PET-OMAD-S (machine-learned potential) gives Hg3CdS2TeSe (Imm2) (ordered Imm2 structure with 50% unlike-atom pairs) an energy relative to the Amm2 ordering of -5.790 meV per atom. SevenNet-0 (machine-learned potential) gives Sc2LuLa3O9 (P3m1) (biaxially strained by -3% in the (0001) plane) a volume of 13.8 Å^3/atom. LDA predicts that NiAs-type BaO (P63/mmc) (-0.8% biaxial strain in the (11-20) plane) has a volume of 19.4 Å^3/atom. PBEsol+SOC gives MnRh (Pm-3m) (spins parallel) a computed band gap of 0.00 eV. mTASK gives Ir2Co3PtFe2 (Pmmm) (fixed Fe2PtPd3Ir2 cell) a DOS within ~0.2 eV of EF of 0.547 states/eV per atom, a spin polarization near the Fermi level of -50.13 % and a maximum site-projected spin moment of 3.515 μ_B. r2SCAN gives anti-rutile Ti2N (biaxially strained by +2.4% in the (110) plane) a unit-cell parameter a of 4.974 angstrom, a c-axis length of 3.100 angstrom, a density of 4.755 g cm⁻³, an average nearest-neighbor distance ⟨dNN⟩ of 2.083 angstrom, a smallest first-neighbour distance of titanium of 2.056 angstrom and a d_max from Ti to its first coordination shell of 2.128 angstrom. Experiment gives unstrained Ti2N (P42/mnm) a density of 4.91 g/cm³ (X-ray density). Experiment gives unstrained Ti2N (anti-rutile type, P42/mnm) a = 4.943, c = 3.036 Å (298 K). HSE06 predicts that Cd4Mg2Se5S (P1) has an electron effective mass of 0.16 mₑ. HSE06 predicts that PtMn4TaC2 (Immm) (remark: doubtful: it relaxed to a cell whose proportions differ from the given one's by over 8%) has a volume of 13.2 Å^3/atom. LDA predicts that Li5HF4 (R-3m) has a θD from the mean sound velocity of 832.0 K. PBEsol predicts that RuZr4Si4 (C2/m) (shear strain of +3.6% between the [010] and [001] directions) has a DOS within ~0.2 eV of EF of 0.484 states/eV per atom, an E_strained − E_unstrained of 10.36 meV per atom and a shear stress σs of 5.477 GPa. r2SCAN+D3(BJ) predicts that PtTaTe5 (Cmcm) has a volume of 28.0 Å^3/atom. PBEsol gives Cu2HgGeOTe3 (Cm) a volume of 23.5 Å^3/atom.